{"compound": "K3Lu3Se4S2", "space_group": "C2/m", "method": "r2SCAN meta-GGA", "remark": "doubtful", "effective mass of electrons [mₑ]": 0.57}
{"compound": "AgCs2O2Rb3Te", "space_group": "Pmm2", "method": "DFT (PBEsol)", "effective mass of electrons [mₑ]": 0.52}